DFT results

When the (101̄0) face of Cu₃Sn₂Bi in P6₃/mmc, #194 (slab thickness = 10.9 Å) is calculated with DFT-r2SCAN, the mean NN distance is 2.573 Å, the vertical distance between the film's topmost and bottommost nuclei is 9.611 Å and the smallest interatomic separation is 2.440 Å.